DFT results

We ran DD-PBE0 on HSE06 geometries on Li at the Zn position next to an O vacancy in InGaZnO4 [#10] (Ga and Zn ordered in rows, charge 0, spin 1/2, on the O site with 3 In and 1 Zn at a mean 2.12 Å, about Cs symmetry, nucleus: In with 6 O at 2.14 to 2.21 Å, 5.79 Å from the atom with the most spin) (remark: this charge is never the stable one; the isotropic part lacks core polarization) and found that its isotropic part of the ¹¹⁵In hyperfine interaction is 51.3 MHz and its anisotropic ¹¹⁵In hyperfine interaction constant b (A∥ = a + 2b) is 0.49 MHz.